First-principles data

formula; space group; method; mean separation ⟨d⟩ between boron and its 4 closest neighbors [Å]
As4 B7 Ga1 In4 P8; #42; r2SCAN; 2.090
B3 Ga1 In1 Sb5; #8; r2SCAN; 2.338